4H-SiC, carbon-site indium (In_C), 4H structure, defect on C_h with net charge +1 and 2 unpaired electrons | HSE06 (partly with r²SCAN force constants) + T-matrix (remark: not checked against measurements; the defect's scattering is probably a little low; a weak resonance can come from the cell's size; leaves out scattering by the defect's spin or reorientation; from a small supercell, whose images affect the defect strongly) | phonon-scattering resonance frequency f_res 3.1 THz